Relaxed structures from a DFT study of a free-standing (101) film of 6 cation layers cut from tetragonal (P42/nmc) Hf0.5Zr0.5O2; indexed on a 3.6 × 3.6 × 5.2 Å cell, Hf and Zr in alternate planes, bare, doped with 1 Ba for Hf and 1 O vacancy per 45 Å² cell

They can include metastable forms, forms that only their symmetry keeps from distorting, and reference structures, such as a clean host or a free molecule. Many lattices were held, and may come from another functional. Learned potentials proposed many of the starting structures, and made any amorphous part.

A film (1 Ba, 11 Hf, 47 O and 12 Zr atoms), relaxed in r2SCAN+rVV10:
71
Lattice="7.1594 0 0 3.5797 6.2971 0 0 0 30.5" pbc="T T F"
O 3.631 0.238 6.99
O 7.238 0.241 6.992
O 5.398 3.733 7.187
O 8.98 3.738 7.187
Hf 3.613 4.654 7.825
Hf 7.194 4.656 7.82
Zr 1.784 1.404 7.898
Zr 5.371 1.431 7.908
O 3.596 2.32 8.484
O 7.176 2.329 8.487
O 5.42 5.833 8.739
O 9.002 5.844 8.723
O 3.631 4.439 9.886
O 7.211 4.451 9.886
O 1.801 1.673 10.132
O 5.39 1.686 10.139
Hf 3.586 2.556 10.716
Hf 7.18 2.569 10.735
Zr 5.392 5.683 10.797
Zr 8.952 5.678 10.777
O 7.168 0.245 11.371
O 3.594 0.288 11.365
O 5.449 3.787 11.636
O 8.992 3.781 11.608
O 7.294 2.333 12.81
O 3.618 2.398 12.796
O 8.93 5.898 13.093
O 5.393 5.96 13.151
Hf 3.604 0.542 13.723
Hf 7.118 0.476 13.661
Zr 5.324 3.642 13.715
Zr 8.954 3.622 13.689
O 7.146 4.403 14.342
O 3.559 4.555 14.299
O 5.408 1.759 14.512
O 2.012 1.797 14.659
O 3.919 0.192 15.737
O 7.187 0.432 15.709
O 5.267 3.811 16.027
O 8.974 3.934 16.186
Zr 5.352 1.567 16.648
Hf 7.041 4.683 16.576
Zr 1.698 1.719 16.701
Hf 3.574 4.876 16.657
O 7.092 2.584 17.282
O 5.429 6.03 17.296
O 3.564 2.207 17.398
O 9.396 6.159 17.731
O 3.979 4.414 18.636
O 7.223 4.802 18.634
O 1.644 1.751 18.99
O 5.422 1.899 19.312
Zr 5.367 5.876 19.387
Hf 3.455 2.657 19.63
Hf 7.163 2.956 19.681
Zr 8.917 5.933 19.77
O 9.034 3.939 20.226
O 3.443 0.487 20.378
O 0.179 0.155 20.49
O 5.742 4.315 20.645
O 7.136 2.541 21.674
O 3.818 2.663 21.661
O 8.944 6.029 21.862
Hf 7.115 0.641 22.514
Zr 3.728 0.722 22.571
Zr 5.472 3.73 22.571
O 1.833 1.184 23.147
Ba 9.018 3.76 23.151
O 4.043 5.054 23.178
O 6.842 5.078 23.239
O 5.45 1.704 23.51

A film (1 Ba, 11 Hf, 47 O and 12 Zr atoms), relaxed in r2SCAN+rVV10:
71
Lattice="7.1594 0 0 3.5797 6.2971 0 0 0 30.5" pbc="T T F"
O 3.548 0.264 7.003
O 7.116 0.265 7.003
O 5.338 3.76 7.195
O 8.918 3.757 7.195
Hf 3.548 4.678 7.831
Hf 7.127 4.677 7.831
Zr 1.763 1.445 7.913
Zr 5.342 1.433 7.913
O 3.549 2.349 8.494
O 7.13 2.348 8.496
O 5.334 5.861 8.734
O 8.915 5.856 8.743
O 3.55 4.469 9.896
O 7.125 4.468 9.895
O 1.76 1.7 10.143
O 5.338 1.7 10.143
Hf 3.549 2.585 10.736
Hf 7.128 2.584 10.732
Zr 5.334 5.702 10.789
Zr 8.917 5.702 10.801
O 3.544 0.286 11.377
O 7.127 0.295 11.374
O 5.34 3.801 11.623
O 8.92 3.801 11.627
O 3.561 2.387 12.817
O 7.131 2.394 12.817
O 5.328 5.942 13.116
O 8.918 5.958 13.126
Hf 3.535 0.52 13.69
Hf 7.131 0.531 13.705
Zr 8.898 3.643 13.716
Zr 5.332 3.655 13.698
O 3.536 4.501 14.316
O 7.114 4.529 14.302
O 1.761 1.77 14.572
O 5.367 1.775 14.582
O 3.53 0.359 15.745
O 7.212 0.324 15.762
O 8.88 3.883 16.045
O 5.335 3.92 16.073
Zr 5.302 1.658 16.643
Hf 3.503 4.742 16.599
Hf 7.106 4.795 16.647
Zr 1.744 1.592 16.676
O 3.524 2.517 17.242
O 7.107 2.435 17.3
O 8.922 6.011 17.383
O 5.461 6.055 17.601
O 7.252 4.567 18.718
O 3.537 4.669 18.669
O 5.267 1.763 18.966
O 1.767 1.89 19.161
Zr 8.922 5.866 19.416
Hf 7.02 2.681 19.627
Hf 3.549 2.833 19.668
Zr 5.362 5.796 19.713
O 7.011 0.422 20.347
O 5.35 3.872 20.306
O 3.697 0.295 20.427
O 9.108 4.217 20.595
O 3.448 2.544 21.684
O 7.315 2.605 21.652
O 5.335 5.993 21.816
Hf 3.456 0.634 22.502
Zr 7.252 0.665 22.521
Zr 8.961 3.694 22.551
O 5.352 1.147 23.093
Ba 5.366 3.724 23.133
O 7.546 5.035 23.149
O 3.19 5.039 23.186
O 1.793 1.654 23.497

A film (1 Ba, 11 Hf, 47 O and 12 Zr atoms), relaxed in r2SCAN+rVV10:
71
Lattice="7.1594 0 0 3.5797 6.2971 0 0 0 30.8" pbc="T T F"
O 4.083 6.046 7.014
O 3.594 0.319 7.093
O 8.742 3.566 7.23
O 5.375 3.544 7.631
Zr 1.656 1.157 7.872
Hf 3.344 4.43 7.977
Hf 7.151 4.685 8.023
Zr 5.053 1.489 8.197
O 8.952 5.759 8.695
O 7.098 1.699 8.814
O 3.285 2.374 8.76
O 5.83 5.954 9.151
O 7.589 4.048 9.922
O 3.6 4.594 9.988
O 5.067 1.506 10.299
O 1.756 1.636 10.929
Hf 6.933 2.376 10.925
Zr 8.83 5.589 10.867
Hf 3.465 2.717 11.023
Zr 5.146 5.796 11.119
O 5.362 3.757 11.616
O 6.87 0.344 11.675
O 7.125 5.964 11.818
O 9.421 4.032 12.091
O 4.021 2.053 12.897
O 7.18 2.595 12.962
O 5.092 5.822 13.293
Zr 5.272 3.604 13.808
Hf 3.358 0.4 13.924
O 8.938 5.957 13.905
Hf 7.08 0.725 14.018
Zr 8.739 3.804 14.087
O 1.796 1.786 14.611
O 6.895 4.648 14.646
O 3.561 3.991 14.77
O 5.85 2.053 15.062
O 0.474 0.08 15.89
O 3.6 0.614 15.943
O 8.689 3.829 16.265
Zr 1.708 1.619 16.844
O 5.365 3.984 16.846
Hf 3.376 4.702 16.869
Zr 5.183 1.853 17.047
Hf 7.085 5.031 16.959
O 8.982 6.099 17.506
O 3.349 2.677 17.616
O 7.139 2.016 17.766
O 2.322 0.053 18.058
O 7.605 4.416 18.853
O 3.606 4.941 18.913
O 5.13 1.833 19.252
Zr 8.893 5.958 19.646
O 1.807 1.97 19.771
Hf 6.986 2.723 19.922
Hf 3.527 3.08 19.977
Zr 5.264 6.069 20.067
O 5.433 4.04 20.462
O 6.927 0.593 20.68
O 3.726 0.187 20.786
O 9.296 4.429 20.936
O 3.54 2.639 21.963
O 7.335 2.768 21.96
O 5.303 6.126 22.142
Hf 3.495 0.729 22.789
Zr 7.249 0.824 22.867
Zr 9.007 3.825 22.856
O 5.361 1.279 23.453
Ba 5.391 3.859 23.453
O 7.577 5.149 23.467
O 3.212 5.174 23.533
O 1.828 1.8 23.786

A film (1 Ba, 11 Hf, 47 O and 12 Zr atoms), relaxed in r2SCAN+rVV10:
71
Lattice="7.1594 0 0 3.5797 6.2971 0 0 0 30.6" pbc="T T F"
O 3.66 0.253 6.98
O 7.222 0.251 6.981
O 8.973 3.744 7.181
O 5.394 3.75 7.177
Hf 3.611 4.67 7.811
Hf 7.188 4.669 7.817
Zr 1.776 1.447 7.9
Zr 5.348 1.427 7.884
O 3.591 2.339 8.478
O 7.164 2.334 8.475
O 5.424 5.858 8.717
O 8.999 5.851 8.722
O 3.625 4.459 9.874
O 7.21 4.454 9.879
O 1.804 1.709 10.132
O 5.374 1.689 10.127
Hf 3.597 2.581 10.738
Hf 7.157 2.569 10.715
Zr 5.372 5.695 10.77
Zr 8.967 5.709 10.771
O 7.172 0.293 11.344
O 3.586 0.273 11.361
O 5.404 3.804 11.606
O 9.018 3.81 11.626
O 3.699 2.37 12.827
O 7.163 2.38 12.784
O 5.343 5.938 13.092
O 8.982 6.002 13.131
Hf 3.548 0.476 13.664
Hf 7.173 0.555 13.726
Zr 5.387 3.653 13.693
Zr 8.949 3.699 13.685
O 7.17 4.547 14.181
O 3.593 4.519 14.333
O 1.807 1.782 14.474
O 5.547 1.834 14.707
O 3.512 0.326 15.683
O 7.339 0.333 15.852
O 8.913 3.919 15.997
O 5.419 4.106 16.183
Zr 1.877 1.633 16.514
Hf 3.51 4.73 16.615
Zr 5.528 1.68 16.764
Hf 7.191 4.854 16.798
O 3.644 2.58 17.125
O 7.299 2.535 17.289
O 8.877 6.026 17.45
O 2.293 0.118 17.874
O 3.675 5.023 18.664
O 7.268 4.565 18.879
O 5.665 1.608 19.109
Zr 8.91 5.868 19.612
Ba 3.451 2.664 19.731
Zr 5.249 5.88 19.794
O 1.298 1.51 19.942
Hf 7.039 2.856 20.015
O 5.396 3.985 20.672
O 3.736 0.236 20.776
O 8.681 4.032 20.965
O 10.347 6.154 20.972
O 6.799 2.464 22.08
O 5.309 5.891 22.192
O 3.698 2.572 22.349
Zr 5.293 3.929 22.693
Hf 7.106 0.53 22.837
Hf 3.449 0.597 22.794
Zr 8.903 3.617 22.918
O 7.182 4.698 23.461
O 3.393 4.774 23.515
O 5.269 0.684 23.587
O 1.655 1.643 23.62

A film (1 Ba, 11 Hf, 47 O and 12 Zr atoms), relaxed in r2SCAN+rVV10:
71
Lattice="7.1594 0 0 3.5797 6.2971 0 0 0 30.9" pbc="T T F"
O 3.629 0.237 6.978
O 7.147 0.238 6.986
O 5.385 3.743 7.163
O 8.97 3.717 7.181
Hf 3.604 4.647 7.81
Hf 7.17 4.651 7.811
Zr 1.805 1.447 7.909
Zr 5.388 1.375 7.875
O 3.607 2.316 8.483
O 7.167 2.328 8.472
O 5.392 5.841 8.702
O 8.961 5.818 8.729
O 3.604 4.443 9.87
O 7.168 4.443 9.878
O 5.395 1.647 10.131
O 1.802 1.684 10.117
Hf 3.613 2.553 10.714
Hf 7.163 2.559 10.718
Zr 5.394 5.661 10.759
Zr 8.968 5.696 10.787
O 3.585 0.272 11.355
O 7.2 0.25 11.38
O 5.377 3.772 11.594
O 8.967 3.767 11.588
O 3.647 2.359 12.802
O 7.103 2.36 12.799
O 5.414 5.859 13.107
O 8.96 5.97 13.09
Zr 8.988 3.605 13.633
Hf 3.584 0.492 13.705
Hf 7.217 0.47 13.676
Zr 5.398 3.635 13.707
O 3.567 4.522 14.231
O 7.24 4.484 14.297
O 1.791 1.706 14.415
O 5.35 1.751 14.647
O 3.399 0.29 15.806
O 7.327 0.299 15.776
O 9.033 3.719 15.939
O 5.383 4.156 16.001
Zr 1.825 1.651 16.542
Hf 7.282 4.642 16.569
Hf 3.545 4.696 16.608
Zr 5.425 1.46 16.685
O 7.144 2.549 17.112
O 3.67 2.473 17.25
O 8.96 5.813 17.24
O 1.583 0.545 18.157
O 3.939 4.65 18.646
O 6.825 4.664 18.627
O 5.472 1.697 18.833
O 1.848 3.026 19.118
Hf 3.788 2.7 19.475
Zr 7.125 2.676 19.575
Ba 8.974 5.563 19.805
Zr 5.415 5.721 19.754
O 3.403 0.82 20.331
O 5.33 3.668 20.511
O 7.371 0.754 20.708
O 7.594 3.504 21.431
O 3.293 2.953 21.744
O 5.652 5.828 21.977
Hf 3.482 1.022 22.352
O 8.686 5.862 22.383
Hf 7.174 0.508 22.7
Zr 5.469 3.872 22.681
O 5.511 1.842 23
Zr 8.777 3.861 22.979
O 1.656 1.655 23.371
O 3.702 4.904 23.457
O 7.025 4.105 23.922

A film (1 Ba, 11 Hf, 47 O and 12 Zr atoms), relaxed in r2SCAN+rVV10:
71
Lattice="7.1594 0 0 3.5797 6.2971 0 0 0 31.4" pbc="T T F"
O 4.943 4.81 6.983
O 3.215 0.994 7.381
O 8.936 4.112 7.382
O 7.036 0.792 7.757
Hf 6.689 5.198 7.878
Zr 1.503 2.238 8.096
Zr 5.156 1.679 8.314
O 6.665 3.181 8.273
Hf 3.439 5.086 8.257
O 3.662 3.018 8.937
O 8.449 6.072 8.992
O 5.393 5.703 9.308
O 1.399 2.369 10.078
O 5.527 1.829 10.425
O 3.202 5.006 10.465
Hf 3.388 2.885 10.991
O 7.235 4.753 11.125
Zr 8.759 6.155 11.177
Zr 5.324 5.757 11.324
O 3.252 0.919 11.392
Hf 7.096 2.798 11.511
O 7.363 0.699 12.047
O 5.009 3.769 12.018
O 1.927 3.323 12.377
O 5.123 0.074 13.216
O 6.873 2.679 13.591
O 5.651 5.827 13.578
Hf 7.084 0.551 14.118
O 3.799 2.442 14.208
Zr 5.3 3.893 14.314
Zr 9.036 3.421 14.406
O 3.372 4.889 14.521
Hf 3.672 0.478 14.611
O 1.541 1.464 15.143
O 7.499 4.668 15.126
O 5.655 1.017 15.543
O 5.272 4.095 16.314
O 3.434 0.361 16.703
O 2.182 3.488 16.651
Hf 7.214 4.516 17.209
O 0.367 0.17 17.388
Zr 1.894 1.564 17.4
Zr 5.527 1.095 17.584
Hf 3.743 4.49 17.696
O 7.146 2.568 17.81
O 8.835 5.43 18.148
O 4.061 2.479 18.206
O 5.834 4.86 18.701
O 2.195 1.257 19.425
O 3.459 4.449 19.735
O 5.382 1.133 19.885
Hf 3.832 2.449 20.4
Ba 7.417 2.575 20.524
Zr 5.709 5.722 20.573
Zr 9.333 5.628 20.847
O 7.496 4.988 20.926
O 0.427 0.196 21.417
O 5.203 3.488 21.518
O 3.246 1.038 21.71
O 2.414 3.567 21.903
O 5.576 0.01 22.836
O 5.659 5.548 22.924
O 7.177 2.336 23.231
Hf 0.399 0.278 23.471
Zr 5.641 3.59 23.535
Hf 3.709 0.352 23.572
Zr 2.065 3.398 23.837
O 4.333 2.215 24.148
O 7.588 4.647 24.346
O 3.618 4.747 24.339
O 1.966 1.336 24.417

A film (1 Ba, 11 Hf, 47 O and 12 Zr atoms), relaxed in r2SCAN+rVV10:
71
Lattice="7.1594 0 0 3.5797 6.2971 0 0 0 31.1" pbc="T T F"
O 3.755 1.125 7.003
O 9.123 3.903 7.214
O 7.234 0.512 7.323
O 5.412 3.811 7.38
Hf 3.645 4.837 7.95
Zr 2.023 1.611 8.039
Zr 5.438 1.633 8.003
Hf 7.306 4.598 8.127
O 7.381 2.683 8.689
O 5.869 6.002 8.719
O 8.774 5.907 8.785
O 3.581 2.74 8.937
O 3.751 5.2 9.93
O 5.602 1.648 10.137
O 1.742 1.551 10.344
O 7.226 4.597 10.302
Hf 3.673 2.519 10.943
Hf 7.236 2.606 10.93
Zr 5.506 5.765 10.913
Zr 9.076 5.781 10.91
O 3.768 0.567 11.533
O 5.207 3.711 11.567
O 2.198 3.808 11.574
O 7.094 0.524 11.915
O 7.288 3.075 12.939
O 5.682 5.694 13.086
O 3.641 2.478 13.2
O 8.724 5.598 13.339
Zr 5.408 3.603 13.753
Zr 9.107 3.59 13.842
Hf 3.619 0.544 13.873
Hf 7.23 0.356 13.957
O 1.687 1.536 14.407
O 3.715 4.679 14.424
O 5.62 1.588 14.527
O 6.263 4.197 15.402
O 3.819 0.195 15.882
O 8.9 3.988 15.974
O 7.113 0.276 16.084
O 4.151 2.862 16.602
Zr 5.452 1.365 16.726
Zr 3.518 4.711 16.945
Ba 1.941 1.593 16.985
Hf 7.237 4.668 17.057
O 6.84 2.625 17.638
O 8.905 5.841 17.831
O 5.407 5.458 17.86
O 3.369 4.207 18.957
O 5.01 1.643 19.277
O 7.318 4.439 19.286
O 1.716 1.847 19.53
Hf 6.875 2.466 19.794
Zr 5.229 5.624 19.929
Zr 8.807 5.717 20.02
O 7.057 0.31 20.081
Hf 3.44 2.603 20.221
O 3.362 0.264 20.711
O 5.279 3.756 20.807
O 9.294 4.037 21.171
O 7.193 2.405 21.877
O 5.046 5.888 22.234
O 5.331 0.045 22.285
O 3.692 2.36 22.276
Hf 3.271 0.379 22.776
Zr 5.267 3.674 22.992
Hf 7.028 0.833 23.068
Zr 8.992 3.63 23.084
O 7.138 4.706 23.48
O 1.776 1.635 23.792
O 3.492 4.501 23.817
O 5.845 2.102 24.097

A film (1 Ba, 11 Hf, 47 O and 12 Zr atoms), relaxed in r2SCAN+rVV10:
71
Lattice="7.1594 0 0 3.5797 6.2971 0 0 0 31.1" pbc="T T F"
O 3.933 1.33 6.992
O 9.072 3.758 7.122
O 7.364 0.363 7.265
O 5.461 3.739 7.622
Zr 2.153 1.58 7.912
Zr 5.684 1.456 7.981
Hf 3.58 4.679 8.024
Hf 7.363 4.429 8.217
O 8.916 5.733 8.705
O 7.487 2.465 8.776
O 6.181 6.116 8.796
O 3.22 2.875 9.148
O 3.884 5.385 9.921
O 5.444 1.581 10.018
O 7.347 4.437 10.304
O 1.729 1.456 10.869
Zr 5.653 5.633 10.922
Zr 9.139 5.686 10.916
Hf 7.115 2.435 11.011
Hf 3.638 2.338 11.1
O 3.848 0.335 11.648
O 5.248 3.56 11.582
O 2.505 3.952 11.793
O 6.665 0.699 12.086
O 7.36 3.248 12.896
O 5.409 5.704 12.99
O 3.688 2.261 13.31
O 8.754 5.609 13.723
Zr 5.417 3.526 13.784
Zr 9.148 3.516 13.926
Hf 3.418 0.259 14.004
Hf 7.132 0.264 14.064
O 1.621 1.479 14.47
O 3.753 4.559 14.546
O 5.883 1.81 14.775
O 6.388 4.656 15.167
O 3.879 0.346 16.02
O 8.879 3.961 16.052
O 7.079 0.224 16.187
O 4.209 2.917 16.692
Zr 5.464 1.395 16.872
Ba 1.912 1.603 17.034
Zr 3.484 4.701 17.045
Hf 7.232 4.739 17.047
O 6.837 2.753 17.661
O 5.419 5.471 17.863
O 8.876 5.771 17.938
O 3.552 4.252 19.087
O 4.999 1.679 19.297
O 7.215 4.533 19.443
O 1.705 2.121 19.491
Hf 6.897 2.508 19.857
O 7.08 0.369 20.02
Zr 5.182 5.487 19.951
Zr 8.752 5.819 20.111
Hf 3.421 2.624 20.314
O 3.251 0.394 20.736
O 5.289 3.682 20.976
O 9.331 4.163 21.255
O 7.386 2.367 21.903
O 5.266 0.222 22.251
O 4.972 5.883 22.261
O 3.57 2.425 22.403
Hf 3.187 0.413 22.805
Hf 6.986 0.848 23.129
Zr 8.891 3.589 23.116
Zr 5.116 3.774 23.106
O 7.091 4.754 23.481
O 1.725 1.59 23.907
O 3.363 4.608 23.889
O 5.843 2.194 24.108

A film (1 Ba, 11 Hf, 47 O and 12 Zr atoms), relaxed in r2SCAN+rVV10:
71
Lattice="7.1594 0 0 3.5797 6.2971 0 0 0 30.9" pbc="T T F"
O 0.465 0.117 6.998
O 8.93 4.184 7.214
O 3.641 0.351 7.423
O 5.31 3.701 7.353
Hf 7.122 4.588 7.942
Zr 1.727 1.207 8.096
Hf 3.514 4.768 8.066
Zr 5.169 1.713 8.179
O 7.172 2.379 8.518
O 3.353 2.599 8.666
O 9.417 6.198 9.039
O 5.397 5.706 9.055
O 7.584 4.463 9.873
O 1.688 1.626 10.313
O 5.256 2.11 10.256
O 3.601 4.541 10.367
Hf 3.381 2.573 10.902
Hf 7.124 2.688 10.922
Zr 8.946 5.678 10.987
Zr 5.17 5.854 11.107
O 3.581 0.387 11.468
O 7 0.58 11.604
O 8.823 3.727 11.854
O 5.896 4.095 11.876
O 3.729 2.805 12.912
O 7.159 2.498 13.174
O 9.259 5.674 13.449
O 4.979 5.767 13.411
Zr 5.394 3.713 13.863
Zr 9.004 3.687 13.943
Ba 3.578 0.529 14.053
Hf 7.116 0.712 14.09
O 1.641 1.811 15.022
O 5.51 1.843 15.033
O 3.618 4.104 15.007
O 7.154 4.443 15.015
O 7.159 0.293 16.232
O 8.992 3.707 16.787
O 5.322 3.712 16.914
Hf 3.572 4.687 16.971
Zr 1.692 1.606 17.09
Zr 5.479 1.6 17.085
Hf 7.17 4.511 17.174
O 3.583 2.037 17.64
O 7.169 2.441 17.812
O 5.639 5.988 17.801
O 8.653 5.984 17.758
O 3.481 4.511 19.056
O 7.191 4.502 19.255
O 5.435 1.673 19.437
O 1.766 1.763 19.445
Hf 3.628 2.584 19.9
Zr 5.452 5.734 19.955
Zr 8.934 5.748 20.002
Hf 7.168 2.621 20.095
O 7.227 0.267 20.634
O 3.584 0.398 20.564
O 5.316 3.82 20.789
O 8.854 3.865 20.953
O 3.555 2.494 21.949
O 7.004 2.377 22.111
O 5.474 5.885 22.216
O 8.955 6.103 22.235
Hf 7.316 0.414 22.764
Hf 3.625 0.692 22.846
Zr 5.341 3.604 22.934
Zr 8.896 3.647 22.978
O 3.546 4.67 23.54
O 7.175 4.531 23.615
O 1.754 1.667 23.683
O 5 1.861 23.902

A film (1 Ba, 11 Hf, 47 O and 12 Zr atoms), relaxed in r2SCAN+rVV10:
71
Lattice="7.1594 0 0 3.5797 6.2971 0 0 0 31.3" pbc="T T F"
O 5.1 4.451 6.989
O 9.053 3.76 7.347
O 3.363 0.601 7.384
O 7.164 0.437 7.707
Hf 6.818 4.826 7.933
Zr 1.654 1.882 8.038
Hf 3.581 4.723 8.241
Zr 5.29 1.288 8.294
O 6.804 2.819 8.372
O 3.801 2.668 8.847
O 8.608 5.683 9.014
O 5.51 5.336 9.354
O 1.594 2.002 10.003
O 5.561 1.467 10.381
O 3.334 4.606 10.462
Hf 3.53 2.486 10.92
O 7.369 4.442 11.24
Zr 8.945 5.791 11.203
Hf 7.219 2.45 11.367
Zr 5.328 5.365 11.401
O 3.424 0.531 11.536
O 7.39 0.444 11.899
O 5.111 3.366 11.991
O 2.096 2.795 12.335
O 9.229 5.507 13.318
O 7.03 2.48 13.424
O 5.12 5.474 13.639
Ba 3.582 0.603 14.182
Zr 8.897 3.505 14.232
Hf 7.154 0.486 14.253
Zr 5.54 3.61 14.475
O 3.617 3.254 14.64
O 7.35 4.465 15.104
O 1.471 1.567 15.244
O 5.624 1.635 15.259
O 10.387 5.967 16.091
O 5.387 4.127 16.549
O 3.526 0.243 16.798
O 9.142 3.654 16.767
Hf 7.333 4.508 17.229
Zr 5.489 1.217 17.274
Zr 1.978 1.584 17.36
O 7.162 2.291 17.529
Hf 3.67 4.593 17.525
O 3.892 2.46 17.989
O 9.01 5.694 18.299
O 4.884 6.148 18.37
O 6.78 4.252 19.22
O 1.849 2.21 19.524
O 5.654 1.63 19.673
O 3.569 4.454 19.698
Hf 3.814 2.449 20.184
Zr 5.495 5.553 20.264
O 3.632 0.331 20.369
Hf 7.28 2.655 20.433
Zr 9.168 5.859 20.383
O 0.288 0.449 21.008
O 5.376 3.66 21.284
O 8.502 4.167 21.385
O 3.189 2.306 22.151
O 5.429 0.214 22.534
O 5.68 5.899 22.527
O 7.155 2.458 22.59
Hf 0.325 0.456 23.079
Zr 8.946 3.579 23.301
Zr 5.573 3.788 23.335
Hf 3.693 0.794 23.404
O 3.586 4.741 23.68
O 7.343 4.675 24.084
O 1.78 1.606 24.186
O 4.84 2.186 24.311
